Simulation summary

bare W(110), inhibitor layer of hexafluoroacetylacetone (enol) (bound by Hhfac → C5HO2F6* + ½ H2), 1.48 nm² cell / optB88-vdW//r2SCAN+rVV10 (remark: r2SCAN+rVV10 missed its lab check on layers' densities and losses) / stepwise reaction energy per added molecule for a coverage increase from 0 to 0.7 molecules/nm²: -3.68 eV / stepwise reaction energy per added molecule for a coverage increase from 0.7 to 1.3 molecules/nm²: -3.97 eV / stepwise reaction energy per added molecule for a coverage increase from 1.3 to 2 molecules/nm²: -3.84 eV / stepwise reaction energy per added molecule for a coverage increase from 2 to 2.7 molecules/nm²: -1.89 eV
surface-bound AlF on the mixed Al/Ir-terminated (110) plane of IrAl, 1.02 nm² surface supercell / optB88-vdW//rev-vdW-DF2 (remark: not checked against measurements) / mean adsorption energy per adsorbate at 11.7 per nm² (negative values mean binding): -2.53 eV
gaseous InH2I, name: dihydridoiodoindium / PBE0-D3(BJ)//ωB97X-D3(BJ) (remark: not checked against measurements) / vertical ionisation energy (VIE): 9.29 eV / adiabatic ionization energy: 8.94 eV / EA (adiabatic): 1.22 eV
corundum (Al₂O₃), H–Ge complex (Hᵢ–Ge_Al), charge -1, spin 1/2, about C3 symmetry, nucleus: O with 4 Al at 1.84 to 1.99 Å, 5.09 Å from the atom with the most spin, mean of 3 alike / PBEsol on HSE06 geometries / isotropic part of the ¹⁷O hyperfine tensor: -4.29 MHz / anisotropic ¹⁷O hyperfine coupling constant b (A∥ = a + 2b): -0.66 MHz / e²qQ/h for ¹⁷O: 2.59 MHz / site spin magnetisation (Voronoi-cell integration): 0.004 electrons
Si(111) with one H on each top Si atom, etch step (*Si)GeH2(OH) + HF(g) → *SiH + GeH2F(OH)(g) (HF breaking the last Ge-Si back bond), surface unit cell of 1.15 nm² / HSE06-D3(BJ)//r2SCAN+rVV10 (remark: r2SCAN+rVV10 missed its lab check on barriers) / E(TS) − E(adsorbed state): 2.12 eV / transition-state energy relative to the separated reactants: 1.60 eV / activation energy of the reverse reaction, measured from the adsorbed products: 1.87 eV
α-cristobalite SiO₂(101) slab terminated by 4.9 single Si–OH groups per nm² of surface, etch step (*O)2(*S)SiF + CH3F(g) → (*O)2SiF2 + *S(CH3) (CH3F breaking the Si-S back bond; S in place of one of the site's O neighbours), 1.63 nm² supercell / r2SCAN+rVV10 (remark: not checked against measurements) / adsorption energy E_ads before reaction (negative = exothermic): -0.42 eV / reaction energy from separated reactants to product at the most favorable site found: -0.68 eV
hexagonal ZnO in P6₃mc, Be substituting for Zn at the I1 intrinsic stacking fault on (0001), net charge 0 e / r2SCAN meta-GGA / QTAIM charge of Be in the site adjacent to the fault plane: 1.77 e / distance between beryllium and its closest atom, for Be on the site nearest the fault plane: 1.7 Å / Q_Bader(Be), far from the fault: 1.77 e / d_NN(Be) far from the fault: 1.694 Å / defect relaxation volume away from the fault, in the bulk-like region: -12.3 Å³
non-crystalline HfO₂ with 6.7 surface OH groups per square nanometer, reaction [C2H5O]* + HfI4 → I* + [C2H5O]HfI3 at a full inhibitor layer of ethanol (bound by EtOH + OH* → C2H5O* + H2O; 5.9 per nm²), 1.19 nm² surface unit cell, gas-phase pressure of 10 Pa / transition-state theory on ωB97M-V//r2SCAN+rVV10 (remark: not checked against measurements; from a constrained structure, not a true saddle; in the adsorbed product the ligand only bridges to the surface; one patch of a glass that a learned potential made; other bonds change too; the products lie above the transition state; with estimated vibrations) / log10 of the site-normalised net rate (s⁻¹) at 150 °C, parallel reactions not considered: 3.9 / log10 of the site-normalised net rate (s⁻¹) at 250 °C, parallel reactions not considered: 3.8 / log10 of the site-normalised net rate (s⁻¹) at 350 °C, parallel reactions not considered: 3.8
gas-phase ion-pair formation e⁻ + GaMe2Br → GaMeBr⁺ + CH3⁻ + e⁻ / r2SCAN-D4//ωB97X-D3(BJ) (remark: not checked against measurements) / thermochemical reaction threshold ΔE(0 K): 10.01 eV
InGaZnO₄ (amorphous), Ga atom (bonded to 4 O; 2.38 Å from the defect) at interstitial H (charge +1; as a hydroxyl; nearest metals Ga at 2.4 Å, Ga at 2.5 Å, In at 2.5 Å, In at 2.6 Å and Zn at 3.3 Å) / r2SCAN meta-GGA (remark: such values missed their lab check; a learned potential made the glass) / ⁷¹Ga quadrupolar coupling constant C_Q: -11.2 MHz / η (EFG): 0.81
gas-phase dissociative ionization e⁻ + HfCl(OMe) → HfCl⁺ + OCH3 + 2 e⁻ / ωB97M-V//ωB97X-D3(BJ) (remark: not checked against measurements; the spin-orbit correction may lower a closed shell slightly too much; spin-contaminated) / thermochemical reaction threshold ΔE(0 K): 12.30 eV
elementary step CH₃NHC* + * → CH₃NC* + H* on Ir(111) / RPBE//rev-vdW-DF2 / activation energy from the adsorbed reactant: 1.46 eV